First-principles data

Calculations on Ca$_3$Ni$_8$In (#160) (pressure: 5 GPa) with SG4 yield a cell volume per atom of 13.8 Å3/atom. Calculations on TeAsI (#11) ((100) biaxial strain, ε = -1.2%) with GW (G₀W₀@r2SCAN) yield a calculated band gap of 1.43 eV. Calculations on Sr$_2$Ta$_2$O$_7$ (#36) (-1.5% uniaxial deformation along [010]) with PBEsol yield a strain energy per atom of 1.510 meV/atom and a stress along the uniaxial loading direction (positive for tension) of -1.926 GPa. Calculations on Rb$_3$NiO$_2$ (#136) (+1.5% uniaxial deformation along [110]) with r2SCAN yield an a of 6.337 angstrom, a unit cell dimension c of 7.227 angstrom, a crystal density of 3.973 g cm⁻³, an average nearest-neighbor distance ⟨d$_{NN}$⟩ of 2.302 angstrom, a minimum distance from O to its nearest neighbors of 1.753 angstrom and a largest O–ligand distance in the first coordination shell of 1.763 angstrom. With MACE-MPA-0 (machine-learned potential), we obtain for Ni$_2$Ge (#129) ((001) biaxial strain, ε = +2%) a strain energy per atom of 6.924 meV/atom and an average in-plane stress (σ$_{xx}$ + σ$_{yy}$)/2 (tensile > 0) of 4.249 GPa. Calculations on PtNb$_2$Se$_6$ (#12) with rev-vdW-DF2 yield a cell volume per atom of 22.0 Å3/atom. Calculations on RbBe$_4$P$_3$ (#166) with r2SCAN yield an E$_f$ of -0.39 eV/atom. In the lab, Pd2CuSn (cabriite) at ambient pressure shows a density of 10.7 g/cm³. With r2SCAN, we obtain for Pd$_2$CuSn (#123) (pressure: 2 GPa) an a of 3.993 angstrom, a unit cell dimension c of 3.802 angstrom, a crystal density of 10.82 g cm⁻³, an average nearest-neighbor distance ⟨d$_{NN}$⟩ of 2.757 angstrom, a minimum distance from Pd to its nearest neighbors of 2.757 angstrom and a largest Pd–ligand distance in the first coordination shell of 2.824 angstrom.